| Crystal | Case | Theory | Remark | Hf 4f7/2 binding energy shift relative to the substrate peak [eV] | Hf 4f7/2 core-level shift excluding final-state screening, relative to the same line of the substrate [eV] | ΔBE_final(Hf 4f7/2) vs. substrate peak [eV] |
|---|---|---|---|---|---|---|
| fluorine-terminated m-HfO2(001) with a bridging F density of 7.6 nm⁻² | surface Hf atom (bonded to 4 O and 2 F, and to O of the adsorbate; 1.0 Å below the adsorbate-free surface's top heavy atom) beside intact adsorbed acetic acid, coverage 0.95 per nm² | r²SCAN ΔSCF on r²SCAN+rVV10 geometries | its lab check passed, but had no case like this; one of several forms of this termination; the surface is metastable, as it has a lower form; less sure for a transition metal in a compound | 0.29 | 0.00 | 0.29 |